chalcopyrite zinc tin diarsenide / r2SCAN / elastic stiffness c44 47.61 GPa / Poisson's ratio νH in the Hill approximation 0.258 / polycrystalline longitudinal elastic wave velocity vl 4.496 km s⁻¹ / aggregate shear-wave velocity VS 2.568 km s⁻¹ / Debye temperature from elastic constants 289.9 K; vs measured: transverse speed of sound = 2.49 km/s, Debye temperature = 266.4 K (calorimetric, extrapolated to 0 K, heat capacity)